Calculated properties

crystal  system  theory  remark  integrated IR absorption intensity per cell, polarised along the surface normal [km/mol]
otherwise H-passivated (110) surface of Si  band of the Si-H stretch of SiH bonded to three Si (2 modes per cell) at the reacting site before the step SiH2Cl2(g) → SiH2Cl* + Cl* (at two bonded surface atoms (bare Ge and bare Ge)), supercell cross-section 1.3 nm²  r2SCAN+rVV10  not checked against measurements; this method's intensities are noisy on Si and Ge, and weak ones by twofold or more  24
alpha-cristobalite SiO2 (101) surface carrying 4.9 × 10¹⁴ single silanols/cm²  band of the symmetric Si-Cl stretch of Cl bonded to Si (mixed with the skeletal bend at Si bonded to C, two Cl and O; one mode per cell) at the reacting site after the step O-H* + Si(nPr)Cl3 → O-Si(nPr)Cl2* + HCl, supercell cross-section 1.6 nm²  r2SCAN+rVV10  not checked against measurements; the product may have lower forms  6.7